First-principles data

compound  symmetry  system  functional  result
Na2AuZn  C2/m  -  r2SCAN  net magnetic moment μ 0.00 Bohr magnetons per atom
BaTh2S5  P21/c  (010) surface  r2SCAN+rVV10  surface energy 0.69 J/m^2
Co9Si4B2  I-42m  -  r2SCAN  formation energy -0.34 eV/atom
SrMn2P2  P-3m1  -  r2SCAN  volume per atom 21.1 Å^3/atom